Computed values

MoN$_2$Ti in P6$_3$/mmc was studied in DFT (PBE), where its electronic DOS in a window of about ±0.2 eV centered on the Fermi energy equals 0.608 states/eV per atom, its Voigt–Reuss–Hill shear modulus equals 206.6 GPa, its Hill Young's modulus E$_H$ equals 505.9 GPa, its C11 equals 530.9 GPa, its C12 equals 177.1 GPa and its C13 equals 153.5 GPa.
A freestanding sheet of GeS$_2$SeSnTe (+1% in-plane uniaxial strain perpendicular to the shortest lattice vector) was studied in DFT (PBE) (remark: doubtful), where its electronic DOS in a window of about ±0.2 eV centered on the Fermi energy equals 0.230 states/eV per atom.
Within DFT (PBE), As$_2$BiO$_{10}$Sb in P-1 (ε$_{biax}$ = -1% in the (100) plane) is found to have an a of 5.547 Å, a unit-cell edge length b of 5.708 Å, a unit cell dimension c of 7.325 Å, a mass density of 5.197 g/cc, an average nearest-neighbor distance ⟨d$_{NN}$⟩ of 1.798 Å and a shortest bond length from Bi to its first coordination sphere of 2.068 Å.
antiperovskite AlNTi$_3$ was studied in SevenNet-l3i5 (machine-learned potential) (remark: without LO-TO splitting), where its highest phonon wavenumber at q = 0 (without LO–TO splitting) equals 508 1/cm.
Co$_6$MoTa in P4/mmm (ε$_{biax}$ = +3% in the (001) plane) was studied in EAM (force field), where its strain energy E$_s$ equals 3.427 meV/atom and its ⟨σ$_∥$⟩ (tension positive) equals 1.182 GPa.
CdCuO$_6$Zn$_4$ in R3 was studied in CHGNet 0.3.0 (machine-learned potential), where its Voigt–Reuss–Hill shear modulus equals 23.99 GPa, its Hill Young's modulus E$_H$ equals 66.91 GPa, its C11 equals 146.4 GPa, its C12 equals 95.64 GPa, its C13 equals 81.55 GPa and its C33 equals 142.1 GPa.
Within DFT (PBEsol), CGeSi$_6$ in Pm (ε$_{biax}$ = +1% in the (010) plane) is found to have an a of 6.442 Å, a unit-cell edge length b of 3.634 Å, a unit cell dimension c of 6.465 Å, a mass density of 2.942 g/cc, an average nearest-neighbor distance ⟨d$_{NN}$⟩ of 2.157 Å and a shortest bond length from C to its first coordination sphere of 1.995 Å.
Co$_2$S$_4$Zn in Fd-3m was studied in MACE-MPA-0 (machine-learned potential), where its V/N equals 16.0 Å³ per atom.